Simulation summary

Compound  Space group  System  Method  Result  experimental value
CuGa2AsS2  I-4m2  interstitial H, in the growth that favours it most  r2SCAN with HSE06 band edges  defect formation energy at the valence band maximum (q = +1) 1.05 eV; defect formation energy at the valence band maximum (q = -1) 3.08 eV  -
Na2Ge3P3  C2/m, #12  N_P, site 4i at 0.44 0 0.13, in the growth that favours it most  r2SCAN with HSE06 band edges  defect formation energy with E_F halfway between the VBM and CBM 1.47 eV  -
4H-SiC  -  Ti_Si, site 2a at 0 0 0  HSE06  ε(0/−) − E_v 2.95 eV; E_c − ε(0/−) 0.19 eV  SiC (4H, P63mc): defect level below the conduction band 0.12 eV (for Ti, acceptor, hexagonal site)
C18H12Lu2O14  P-1, #2  V_O, site 2i at 0.36 0.55 0.33  r2SCAN+rVV10 with HSE06 band edges  ε(2+/0) − E_v 1.69 eV; E_c − ε(2+/0) 2.63 eV  -